Calculated properties

At the r2SCAN+rVV10 level, ScNi2In [Immm] (remark: doubtful: the average over energy may be far from the value at the Fermi level itself, and can even change the other way) shows a density of states within about 0.4 eV of the Fermi level of 0.640 states/eV per atom.